DFT results

| Crystal | Theory | Remark | Result |
|---|---|---|---|
| isolated Pb adatom on the clean, Ti-terminated TiN(111) surface | rev-vdW-DF2 | the program warned about an electronic state | shortest distance to an Ti atom at the transition state of the lowest-barrier hop 2.88 angstrom; vertical distance above the clean surface's outermost atom at the saddle of the minimum-barrier hop 2.42 angstrom; Bader partial charge at the lowest-barrier hop's transition state -0.41 e; Hirshfeld spin moment (absolute value) of the diffusing adatom at the top of the lowest hopping barrier 0.10 μ_B |
| single sodium atom on the (0001) face of titanium | PBEsol | the program warned about an electronic state | shortest distance to an Ti atom at the most stable adsorption site 2.93 angstrom; height h at the preferred adsorption site, above the top atom of the clean surface 2.72 angstrom; unsigned Hirshfeld spin moment of the adatom in its ground-state adsorption site 0.01 μ_B |